Crystal; Case; Method; Remark; Result
bare (0001) β-Si₃N₄; "C atom (bonded to 3 H and Si; one of 3 alike) of intact adsorbed SiMe3(NMe2), adsorption density 0.67 nm⁻²"; PBEsol ΔSCF on r2SCAN+rVV10 geometries; "not checked against measurements; the surface is metastable, as it has a lower form; at best metastable, as a reacted form is lower"; C 1s core-level shift (CLS) from the C site with 3 H and one Si as nearest neighbors in an isolated DMATMS molecule 0.41 eV
SiO₂(101) (α-cristobalite, single SiOH: 4.9 nm⁻²); "C atom (in C12H15HfO; bonded to H, 2 C and Hf; one of 8 alike) of the adsorbed product of the step O-Hf(MeCp)2(OMe)* + H2O + H2O → O-Hf(MeCp)2(OH)* + MeOH + H2O (earlier: Hf(MeCp)2Me(OMe) binds at O-H and loses Me as CH4), adsorption density 0.61 nm⁻²"; PBEsol ΔSCF on r2SCAN+rVV10 geometries; "not checked against measurements; the product may have lower forms"; core-level C 1s binding-energy shift (relative to C bonded to H, 2 C and Hf in gaseous Hf(MeCp)2Me(OMe), a mean over 4 such atoms) 0.42 eV